DFT results

crystal  case  functional  remark  standard reduction potential E° versus the standard hydrogen electrode [V]
[Cu(C4H4O4)(H2O)5]/[Cu(C4H4O4)(H2O)]⁻ + 4 H2O couple in water  ligand, in any protonation state: succinate  ωB97M-V/C-PCM//B3LYP-D4 with no outer waters and a literature proton hydration energy  the same calculation in ωB97M-V/SMD missed its lab check  0.26
aqueous redox couple [VOF3(H2O)]⁻/[VF3(OH)(H2O)2]⁻, written as [VOF3(H2O)]⁻ + H2O + H⁺ + e⁻ ⇌ [VF3(OH)(H2O)2]⁻  -  ωB97M-V/SMD//B3LYP-D4 with 12 explicit outer waters  the method's mean absolute error on like measurements is 0.19 V  0.50
aqueous half-reaction [WOF(OH)2(H2O)2] + e⁻ ⇌ [WF(OH)4(H2O)]⁻  -  ωB97M-V/C-PCM//B3LYP-D4 with no outer waters and a literature proton hydration energy  the same calculation in ωB97M-V/SMD missed its lab check  -1.10
the aqueous half-reaction [Cu(C6H6NO6)(H2O)2]⁻ + e⁻ ⇌ [Cu(C6H6NO6)(H2O)]²⁻ + H2O  ligand, in any protonation state: nitrilotriacetate  r2SCAN-D4/SMD//B3LYP-D4 with 12 explicit outer waters  the method's mean absolute error on like measurements is 0.30 V  -0.63